K2TlCl3 in Immm by GGA-PBEsol → elastic-constant Debye temperature T<sub>D</sub> 172.0 K
MgCa<sub>7</sub>Si<sub>4</sub> in P-43m by GGA-PBEsol → aggregate shear-wave velocity V<sub>S</sub> 3.465 km/s, elastic-constant Debye temperature T<sub>D</sub> 374.3 K
VRh3 in R-3m by optB88-vdW → DOS near E<sub>F</sub> (about ±0.4 eV) 0.795 states/eV per atom
Co<sub>2</sub>Mo in Immm, (001) plane strained biaxially by +3% by r²SCAN → DOS near E<sub>F</sub> (about ±0.2 eV) 0.782 states/eV per atom, mean Fermi speed 3.591 10⁵ m/s, degree of spin polarisation around E<sub>F</sub> -33.48 %, largest single-site spin moment (m<sub>max</sub>) 1.512 μ_B, strain energy 26.34 meV atom⁻¹, avg. in-plane stress (+ = tension) 11.08 GPa
ordered AlP<sub>0.25</sub>As<sub>0.25</sub>Sb<sub>0.5</sub> in R3m by HSE → volume per atom 25.4 A^3/atom
Lu3AuO6 in P-1, on the lattice of Lu3CuO6 by WC → calculated E<sub>g</sub> (direct) 2.120 eV
ScYB<sub>4</sub> in Pmma, m/n superlattice, m = 2, n = 2 by GGA-PBEsol → volume per atom 10.9 A^3/atom
YScAl2N4 in C2/m, +1.5% biaxial strain in the (001) plane by HSE → calculated energy gap 1.85 eV
LaBrI<sub>2</sub> in P2<sub>1</sub>/m by r²SCAN+D3(BJ) → ε<sub>s</sub> 10.0
AlMoSi in Fdd2 by GGA-PBEsol (remark: without LO-TO splitting) → highest optical phonon frequency at Γ 445 cm⁻¹
RuNaF6 in R-3, no. 148, under biaxial strain of -0.5% in the (0001) plane by r²SCAN → largest single-site spin moment (m<sub>max</sub>) 1.841 μ_B, strain energy 0.028 meV atom⁻¹, avg. in-plane stress (+ = tension) -0.059 GPa
ordered SrZn<sub>0.5</sub>Cd<sub>0.5</sub>OS in Cm by GGA-PBEsol → ε<sub>s</sub> 10.5
Mg<sub>2</sub>C<sub>3</sub> in C2/m, uniaxial [001] strain of +1.2% by GGA-PBEsol (remark: without LO-TO splitting) → highest optical phonon frequency at Γ 1719 cm⁻¹
Ru<sub>4</sub>Nb<sub>5</sub>Hf<sub>3</sub> in I4/mmm, uniaxial [001] strain of -2% by r²SCAN+D3(BJ)-ATM+SOC → volume per atom 17.0 A^3/atom
Ti2SnN in P63/mmc by r²SCAN → E<sub>form</sub> -1.17 eV atom⁻¹
GaAl<sub>2</sub>As<sub>2</sub>Bi in Cm, keeping the GaAl<sub>2</sub>As<sub>2</sub>Sb lattice by mTASK → calculated energy gap 1.30 eV
HfZrTiS6 in Cm by HSE06+D3(BJ) → E<sub>form</sub> -1.76 eV atom⁻¹
VInSe<sub>2</sub> in P-6m2, shear strain of +1.5% between the [0001] and [1-100] directions by HSE → lowest optical-branch frequency at the BZ center (negative for an imaginary mode) 23.52 cm⁻¹
Ag<sub>2</sub>H<sub>6</sub>N<sub>2</sub>IBr in Pm by GGA-PBEsol → calculated energy gap 2.21 eV
Pt<sub>3</sub>CoFe<sub>2</sub> in P2/m by EAM (force field) → volume per atom 12.8 A^3/atom
SnPbCdS<sub>3</sub> in Pmn2<sub>1</sub> by PET-MAD-S 1.6 (machine-learned potential) → G<sub>VRH</sub> 22.27 GPa, VRH-averaged elastic modulus E 56.60 GPa, largest normal-mode wavenumber at the simulation cell's Brillouin-zone center 257.5 cm⁻¹, ΔH<sub>mix</sub> relative to Pb<sub>2</sub>SnS<sub>3</sub> (Pmmn) and Cd<sub>2</sub>SnS<sub>3</sub> (Pmmn) -4.482 meV atom⁻¹, Poisson's ratio (Voigt–Reuss–Hill average) 0.271, aggregate compressional wave velocity V<sub>P</sub> 3.408 km/s
WHf in P2<sub>1</sub>/m by r²SCAN → dimensionless electron–phonon coupling λ<sub>el</sub>-ph 0.767, 300 K electron mean free path 3.355 nm
CuLaSe<sub>2</sub> in Pmma, keeping the LaCuS<sub>2</sub> lattice by MS0 → calculated E<sub>g</sub> (direct) 0.512 eV
InPd<sub>7</sub> in I4/mmm by rev-vdW-DF2 (remark: doubtful: it includes the strain energy of another functional's geometry) → E<sub>form</sub> -0.22 eV atom⁻¹